Computed values

VCoB3 (space group Cmcm) was studied in DFT-PBE, where its mass density equals 6.04 g/cm3, its energy above the convex hull of competing phases equals -16 meV/atom, its crystal binding energy relative to isolated atoms equals 6.45 eV per atom and its total density of states (TDOS) at EF equals 0.36 per eV per atom.
Within DFT-PBE, the V-Ir compound VIr7 (space group P4/mmm) is found to have a mass density of 20.26 g/cm3, a crystal binding energy relative to isolated atoms of 7.31 eV per atom and a total density of states (TDOS) at EF of 0.89 per eV per atom.
Within DFT (r2SCAN), Zr6Pt16Si7 (zirconium platinum silicide) (space group Fm-3m) is found to have a mass density of 14.04 g/cm3, an energy above the convex hull of competing phases of 49 meV/atom, a crystal binding energy relative to isolated atoms of 6.47 eV per atom and a total density of states (TDOS) at EF of 0.35 per eV per atom.
TaOsSb (space group F-43m) was studied in DFT (r2SCAN), where its mass density equals 13.78 g/cm3 and its crystal binding energy relative to isolated atoms equals 6.55 eV per atom.
Within DFT-PBE, Lu2MgO4 (lutetium magnesium oxide) (space group Fd-3m) is found to have a mass density of 7.50 g/cm3, an energy above the convex hull of competing phases of 114 meV/atom and a crystal binding energy relative to isolated atoms of 6.36 eV per atom.
Sc2CF2 (space group P2_1/m) was studied in r2SCAN+rVV10, where its mass density equals 3.79 g/cm3 and its crystal binding energy relative to isolated atoms equals 6.29 eV per atom.
LiVF3 (lithium vanadium fluoride) (space group R-3m) was studied in DFT (r2SCAN), where its mass density equals 4.03 g/cm3, its energy above the convex hull of competing phases equals 517 meV/atom and its crystal binding energy relative to isolated atoms equals 4.35 eV per atom.
Within DFT (r2SCAN), LiPd2F5 (space group Cc) is found to have a mass density of 5.18 g/cm3, an energy above the convex hull of competing phases of 26 meV/atom and a crystal binding energy relative to isolated atoms of 3.60 eV per atom.
Within DFT (r2SCAN), the Lu-Tl compound LuTl3 (space group Pm-3m) is found to have a mass density of 12.67 g/cm3, an energy above the convex hull of competing phases of 11 meV/atom, a crystal binding energy relative to isolated atoms of 2.81 eV per atom and a total density of states (TDOS) at EF of 0.48 per eV per atom.
KTcO(AsO4) (space group P-1) was studied in DFT (r2SCAN), where its mass density equals 4.67 g/cm3 and its crystal binding energy relative to isolated atoms equals 4.68 eV per atom.
Within DFT (r2SCAN), the Lu-Zr-Ni-Sn compound LuZrNi2Sn2 (space group R3m) is found to have a mass density of 8.65 g/cm3, an energy above the convex hull of competing phases of 26 meV/atom, a crystal binding energy relative to isolated atoms of 4.99 eV per atom and a total density of states (TDOS) at EF of 0.54 per eV per atom.
Within DFT (r2SCAN), the Ba-Al-Sn compound BaAlSn (space group P6_3/mmc) is found to have a mass density of 4.81 g/cm3, an energy above the convex hull of competing phases of 4 meV/atom, a crystal binding energy relative to isolated atoms of 3.53 eV per atom and a total density of states (TDOS) at EF of 0.55 per eV per atom.